According to LC-ωPBE-D3(BJ)/SMD//B3LYP-D4, the cleavage of the Si–N bond by aqueous F⁻ in the Si(OH)3-NHSi(CH3)3 cluster model of SiCN (3 additional explicit water molecules, 1 M etchant, associative mechanism) (remark: this method missed its lab check; the change with temperature is unreliable; ωB97M-V's Si-N barriers are far below those from measured etch rates) has a log10 of the per-bond transition state theory rate in s⁻¹ at 80 °C in 1 M etchant of 0.0. At the r2SCAN+rVV10 level, aluminum and niobium co-doped tetragonal-phase HfO2 (P42/nmc), at 6.25% and 6.25% of cation sites, respectively (+2% biaxial strain relative to the polar phase's (001) plane, lowest-energy orientation for this phase, one Hf28Al2Nb2O64 SQS cell) (remark: the tetragonal cell is distorted, and is tetragonal only on average) shows an O effective coordination number of 2.9 and an average bond length of O of 2.081 Å.